DFT results

When one Ar atom in a-Ta3N5 (static, min.-energy site, 1 cell, d(center–nearest atom) = 0.55 Å in pristine glass, min. contact d(Ar···N) = 2.60 Å) is calculated with r2SCAN+rVV10 (remark: a learned potential made the glass; bonds of the glass change; counted from a lower form of the glass), the net charge on the Ar atom by Bader partitioning is -0.04 e, the maximum host-atom displacement is 2.74 Å and the E_strain (glass) is 0.31 eV.

We ran r2SCAN on interstitial Ar (Ar_i) in Ta (elemental tantalum) (Im-3m) (lowest-energy site, Ar coordinated by 6 Ta) and found that its QTAIM atomic charge q(Ar) is -0.71 e and its Bader atomic volume of argon is 13.4 Å^3.

When one Ar atom in a-Na2Si2O5 (at one cell's bottleneck, in a ring of 3 Na, 3 Si and 6 O atoms, centred 1.04 Å from the nearest atom of the undisturbed glass, closest contact Ar to Na 2.58 Å, at the transition state) is calculated with r2SCAN+rVV10 (remark: a learned potential made the glass; bonds of the glass change), the net charge on the Ar atom by Bader partitioning is -0.03 e, the maximum host-atom displacement is 1.80 Å and the E_strain (glass) is 1.15 eV.

When one Ar atom in a-WO3 (saddle-point configuration at one amorphous cell's bottleneck, nearest atom 2.71 Å from the bottleneck center in the gas-free matrix, minimum penetrant–matrix distance Ar–O 2.97 Å) is calculated with r2SCAN+rVV10 (remark: a learned potential made the glass; its cells are open ones, with large voids; a lower path may be missing; the top is approximate, as no saddle converged), the net charge on the Ar atom by Bader partitioning is 0.00 e, the maximum host-atom displacement is 0.30 Å and the E_strain (glass) is 0.03 eV.

When Ar trapped at a vacancy of Sc in ScAl (Pm-3m) (Ar next to 8 Al and 6 Sc) is calculated with r2SCAN, the QTAIM atomic charge q(Ar) is -0.26 e and the Bader atomic volume of argon is 19.3 Å^3.

When Ar interstitial migration in IrO2 (iridium(IV) oxide) (P4_2/mnm) (highest saddle point on the [001] migration path, Ar adjacent to 8 O and 4 Ir) is calculated with r2SCAN, the QTAIM atomic charge q(Ar) is 0.04 e and the Bader atomic volume of argon is 12.6 Å^3.